Simulation summary

product-complex minimum on the gas-phase potential energy surface for HF + Si(OCH3)(OSiH3)3 → CH3OH + SiF(OSiH3)3, singlet; second reactant: a molecular model of a methoxy group; surface modeled: silica
functional: ωB97X-D3(BJ)
H-F distance (bond that the reaction breaks): 2.27 Å
H-F Mayer bond order (bond that the reaction breaks): 0.00
Si-O distance (bond that the reaction breaks): 3.01 Å
Si-O Mayer bond order (bond that the reaction breaks): 0.03
H-O distance (bond that the reaction forms): 0.96 Å
H-O Mayer bond order (bond that the reaction forms): 0.96

bond-breaking step that turns adsorbed CH2C(O)CHCCH into adsorbed CH2CCHCCH plus oxygen adatom on Al/Ir-terminated IrAl(110)
functional: harmonic transition-state theory on optB88-vdW//rev-vdW-DF2
remark: the same calculation in rev-vdW-DF2 missed its lab check on barriers
log10 of the forward rate constant in s⁻¹ (200 °C): -1.3
log10 of the forward rate constant in s⁻¹ (300 °C): 1.2
log10 of the forward rate constant in s⁻¹ (400 °C): 3.0
log10 of the backward rate constant in s⁻¹ (300 °C, per site at unit coverages): 2.6

Ru(CH2CHCHCH2)(CO)3* → Ru(CO)3* + CH2CHCHCH2* on Ru(0001)
functional: RPBE//rev-vdW-DF2
activation barrier from the adsorbed reactant: 0.30 eV
energy of the transition state relative to the gas-phase reactant: -1.31 eV

Ge(100)(2×1) with 0.5 ML OH and 0.5 ML H paired on each dimer, with OH confined to one side of the row, surface Ge atom (bonded to 4 Ge; 2.9 Å below the surface's top heavy atom; one of 8 alike)
functional: PBEsol ΔSCF on r2SCAN+rVV10 geometries
remark: a 3p hole stands in for the 3d one
core-level Ge 3d5/2 binding energy (from the vacuum level, calibrated to one measured line): 33.81 eV
core-level Ge 3d5/2 binding-energy shift (relative to the substrate's own line): -0.06 eV

bare anatase TiO2(101) slab, ordered monolayer of the amine C18H39N (R-NH2 → RNH2*, R = octadecyl), packing density 2.58 molecules/nm², 1 per supercell
functional: rev-vdW-DF2
number of gauche bonds in the tails: 0 per cell
mean number of bonds to the surface: 1 per molecule
bond length from the molecule's N to the surface's Ti: 2.29 Å

indium zinc oxide (amorphous, 1 In per 1 Zn), In atom (bonded to 6 O; 3.63 Å from the defect) at interstitial H (charge -1; as H on metal; nearest metals Zn at 1.6 Å, Zn at 1.8 Å, In at 2.6 Å, In at 2.8 Å and Zn at 3.2 Å)
functional: HSE06 on r2SCAN geometries
remark: such values missed their lab check, which had only other elements; a learned potential made the glass; usually not the lowest form at this charge; includes a lasting rearrangement of the glass
quadrupole coupling C_Q of ¹¹⁵In: 235 MHz

β-Si3N4(0001) surface with 6.0 NH2 and 6.0 NH groups per nm², surface N atom (bonded to 2 H and 2 Si; donating 2 H bonds to N; 1.4 Å below the adsorbate-free surface's top heavy atom) beside the adsorbed product of the step N-MoF5* + NH3 → N-MoF4(NH2)* + HF (earlier: MoF6 binds at N-H and loses F as HF), adsorbed at a surface density of 0.67 × 10¹⁴ per cm²
functional: PBEsol ΔSCF on r2SCAN+rVV10 geometries
remark: its lab check passed, but had no case like this; the product may have lower forms
core-level N 1s binding energy (from the vacuum level of the adsorbate-free surface, calibrated to one measured line): 403.10 eV
core-level N 1s binding-energy shift (relative to the substrate's own line): 2.55 eV

amorphous Al2O3 film with TiN(001) top and bottom electrodes, Al atom (bonded to 5 O at 1.94 to 2.08 Å and 1 N at 2.04 Å; 2.3 Å into the amorphous Al2O3 from the electrode's outer plane) in a stack
functional: r2SCAN
remark: one small model of the interface; the stack has a lower, rebuilt form
Bader charge of Al (ground state): 2.58 e
gain of electrons on the atom with a core hole (in the bands within about 1 eV of the Fermi level): 0.11

the gas-phase dissociative ionization e⁻ + MoCp2(NH2) → MoCp(NH2) + Cp⁺ + 2 e⁻
functional: B2GP-PLYP-D3(BJ)//ωB97X-D3(BJ)
remark: not checked against measurements
thermochemical threshold energy at 0 K: 11.92 eV

aqueous conversion of [Cu(C6H5O7)(H2O)]²⁻ (roughly tetrahedral, singlet, ligand bound by 1 alcohol OH and 2 carboxyl O, protonated at coordinated alcohol O) to [Cu(C6H5O7)(H2O)]²⁻ (T-shaped, singlet, ligand bound by 1 alcohol OH and 1 carboxyl O, protonated at coordinated alcohol O), ligand, in any protonation state: citrate
functional: PBE0-D3(BJ)/SMD//B3LYP-D4 with no outer waters
remark: not checked against measurements
standard Gibbs energy change at 25 °C: 5.8 kJ/mol

the gas-phase dissociation Rh(SiH3)(CO)3 → Rh(CO)3 + SiH3
functional: r2SCAN-D4//ωB97X-D3(BJ)
remark: not checked against measurements
bond dissociation energy at 0 K: 2.70 eV

substitutional W on an In site with added H near the amorphous HfO2/amorphous In3GaZn2O8 interface, a-In3GaZn2O8 side of interface 1, d = 6.6 Å
functional: r2SCAN
remark: one site in one model; not checked against measurements
binding energy (positive if bound) relative to a free H atom (Fermi level at the VBM of amorphous In3GaZn2O8): 4.04 eV
binding energy (positive if bound) relative to a free H atom (Fermi level at mid-gap of amorphous In3GaZn2O8): 3.45 eV
binding energy (positive if bound) relative to a free H atom (Fermi level at the CBM of amorphous In3GaZn2O8): 2.86 eV